Calculated properties

Formula; Symmetry; Functional; Magnetic moment [μB per atom]
Hg3CdSb4; P21; r2SCAN; 0.00
hexagonal BiCaCs; P-62m; r2SCAN+rVV10; 0.00
Sr3GeH2; Cmcm; r2SCANh; 0.00
Cu2MgO2; P41212; HSE06; 0.00